{"formula": "O vacancy with added 2 F near the interface of SiO2 on Si0.75Ge0.25(001) strained to Si", "case": "5.6 Å from interface 1 on the amorphous SiO2 side", "xc": "r2SCAN", "remark": "one site in one model; shallow levels aren't counted; its depth differs with its charge", "stable charge across the gap of Si0.75Ge0.25 [e]": 0.00}